DFT results

Calculations on W substituting for Al at the coincidence interface of Al3Sc(111) with Ru(0001) (one solute atom per 0.87 nm², matched at 3:13 surface cells, rotated by 16.1°, Ru strained by 2.7% and 2.7%) with r²SCAN (remark: not checked against measurements; an idealized interface, with no sites tried inside the Ru; the conductor would break within itself first) yield a free-surface segregation energy from a substitutional site in bulk Al3Sc (negative if bound) (solute on the Al3Sc fracture surface) of 0.12 eV.

With HSE06, we obtain for C on Si's site next to vanadium (V, which isn't a vacancy) on Si's site in 4H-SiC (P63mc) (4H polytype, charge 0, spin 1/2, on the quasi-cubic site of Si and the quasi-cubic site of Si, about C1 symmetry, nucleus: Si with 4 C at 1.86 to 1.89 Å, 3.13 Å from the atom with the most spin) (remark: rough, as it's sensitive to the k-mesh; the isotropic part lacks core polarization) a principal ²⁹Si hyperfine value (smallest in size) of -18.9 MHz, a principal ²⁹Si hyperfine value (middle in size) of -19.5 MHz and a principal ²⁹Si hyperfine value (largest in size) of -22.3 MHz.

Calculations on a Pca2_1 HfO2 (111) slab in vacuum (5 cation layers) (bulk polarization along c, 1×2 supercell, OH⁻ on the positive termination and H⁺ on the negative one, each at a coverage of 3 per 90 Å² cell) with one-shot HSE06 on r2SCAN+rVV10 orbitals and geometries (remark: not checked against measurements; sensitive to the arrangement of H; the k-mesh can miss a band edge) yield an electron affinity (from the bulk band edge, polarization's positive face) of 1.29 eV.

Calculations on the reaction Si-O + H2S → Si-SH + H-O of one molecule with one Si-O bond in Si2N2O in non-crystalline form (breaking one 1.63 Å bond picked so that both TS and product lie low in energy, where the target Si bonds to 3 O and 1 N and the outgoing O has 2 bonds to Si meeting at 120°) with r2SCAN on r2SCAN+rVV10 geometries (remark: barely checked against measurements; a learned potential made the glass; probably about 0.2 eV too low, to judge by coupled cluster on molecules; the attacked bond doesn't fully break) yield a transition-state energy (relative to the free gas and the empty glass) of 1.08 eV and an activation barrier (from the molecule's lowest state beside the bond) of 0.58 eV.

With HISS + transition-state theory with a kT/h prefactor, we obtain for a Ge•(Si₂Ge) dangling bond near the relaxed Si0.75Ge0.25(001)/SiO2 boundary (1.4 Å into the Si0.75Ge0.25 from interface 1, total charge +1, reaction: Ge-H + H in a bond of the channel → bare Ge + H2) (remark: one path at one site in one model; the same calculation in HSE06 missed its lab check) a log10 of the zero-point-corrected reverse rate per second (at 125 °C) of 2.2 and a log10 of the zero-point-corrected reverse rate per second (at 400 °C) of 6.8.

With r2SCAN+rVV10, we obtain for O-precovered W(110) (θ_O = 0.5 ML, 2×1, threefold hollows) after Cl adsorption to a coverage of 3.5 nm⁻² (surface unit cell of 1.13 nm²) (remark: from a provisional projection) a mean Cl-W ICOHP (added Cl bonded to 3 W) of -2.06 eV and a mean Cl-W bond order ICOBI (added Cl bonded to 3 W) of 0.29.

With r²SCAN, we obtain for an In atom (with a share of the trapped electrons; neighbours O at 2.08, 2.17 and 2.19 Å; nearest metal In at 2.93 Å; 2.66 Å from the defect) at interstitial H (charge -1; as a hydroxyl; nearest metals In at 2.6 Å, In at 2.6 Å, In at 2.7 Å, In at 2.8 Å and In at 3.1 Å) in amorphous 10:1:1 indium-gallium-zinc oxide (remark: not checked against measurements; a learned potential made the glass; it may ionize in a larger cell; metals trap two of the electrons, and in HSE06 such forms are almost never as stable as charge +1; without the cell's charged background, about 0.2 eV higher per unit of positive charge; with the core hole its sign may differ) an initial-state In 1s binding-energy shift (relative to its element's mean in the defect-free film) of 0.58 eV and an initial-state In 1s binding-energy shift (relative to the same atom without the defect) of 0.40 eV.

Calculations on the reaction Ta-O-H* + GaMe3 → Ta-O-GaMe2* + CH4 (next cycle's ligand exchange; following O-H* + TaCl5 → O-TaCl4* + HCl and then O-TaCl4* + H2O → O-TaCl3(OH)* + HCl and then O-TaCl3(OH)* + H2O → O-TaCl2(OH)2* + HCl and then O-TaCl2(OH)2* + H2O → O-TaCl(OH)3* + HCl and then O-TaCl(OH)3* + H2O → O-Ta(OH)4* + HCl; the grafted Ta is bonded to one O and one OH of the surface) on low-cristobalite SiO2(101) carrying 4.9 single (Q³) SiOH groups per 100 Å² (1.63 nm² surface cell) with r2SCAN+rVV10 (remark: other bonds change too) yield a zero-point correction to the activation barrier (from the adsorbed state) of -0.08 eV, a zero-point correction to the transition-state energy (relative to the separated reactants) of -0.02 eV and a zero-point correction to the reaction energy (from the separated reactants to the separated products) of 0.06 eV.

With HSE06, we obtain for B_Si at a Si dangling bond with two Si and one O back-bonds near the Si(001)/Al2O3 interface (0.6 Å deep in Si, interface 1, top Al2O3/Si(001) interface) (remark: one site in one model; not checked against measurements) a passivation reaction energy (negative if exothermic) exchanging atoms with α-rhombohedral B and Si (Fermi level at mid-gap of Si) of -0.22 eV.

With RPBE on r2SCAN geometries, we obtain for Re replacing Al in AlRh (Pm-3m) (remark: not checked against measurements) a solution energy (against bulk Re and bulk Al) of 4.06 eV.

Calculations on a SnS-type SnSiSeTe monolayer in which Si and Se sit on the upper side and Sn and Te on the lower side (zero polar displacement, variable-cell relaxed) with LDA (remark: not checked against measurements; the gap closes away from the polar form, so it's sensitive to the k-mesh) yield an energy relative to the polar form of 191.73 meV per 4-atom cell.

Calculations on polar orthorhombic (Pca21) ZrO2 ((101) thin film, 0% epitaxial strain, lowest unconstrained path found for ferroelectric switching of 32 f.u.) with r2SCAN+rVV10 (remark: not checked against measurements; its saddle is one of uniform reversal) yield a switching barrier of 43.5 meV per formula unit.

With r2SCAN ΔSCF on r2SCAN+rVV10 geometries, we obtain for a surface Al atom (bonded to 3 N and F; 1.8 Å below the adsorbate-free surface's top heavy atom; Al-N 1.87 to 1.93 Å, Al-F 1.91 Å) beside intact adsorbed Hf(NMe2)4 on AlN(0001) slab with three F adatoms per four first-layer Al atoms (surface coverage 1.00 nm⁻²) (remark: its lab check passed, but had no case like this; the slab has an unscreened polarization field; partly dissociated, with a bond stretched by over 18%; a bond of the surface opens) a final-state (screening) part of the Al 2p3/2 shift (relative to the substrate's own line) of 0.17 eV.

Calculations on an O atom (bonded to 2 In, 1 Ga and 1 Zn; 2.88 Å from the defect) at an O vacancy holding one H (charge -1; as H on metal; the missing O was bonded to 2 In and 2 Zn; nearest metals In at 2.0 Å, Zn at 2.0 Å, In at 2.1 Å, Zn at 2.3 Å and Ga at 3.4 Å) in amorphous 2:1:2 indium-gallium-zinc oxide with LAK on r2SCAN geometries (remark: such values missed their lab check; a learned potential made the glass; it may ionize in a larger cell; metals trap two of the electrons, and in HSE06 such forms are almost never as stable as charge +1) yield a quadrupole coupling C_Q of ¹⁷O of 2.82 MHz.

Calculations on an O atom (bonded to 2 In and 2 Zn at 1.99 to 2.40 Å) in amorphous 1:1:4 indium-gallium-zinc oxide (quenched structure 6, no defects) with r2SCAN with semicore states (remark: such values missed their lab check; a learned potential made the glass) yield a quadrupole coupling C_Q of ¹⁷O of -2.42 MHz.

Calculations on the first intermediate in the aqueous cleavage of the Ge-O bond of Ge(OH)F2-OSiH3 (a cluster model of SiGe's oxide) by HF with H3O⁺ (3 further explicit waters, etchant at 1 mol/L, its parts already together, associative path; at this point: adduct) with B3LYP-D4/C-PCM yield a Ge-O distance (bond to the leaving group) of 1.789 Å.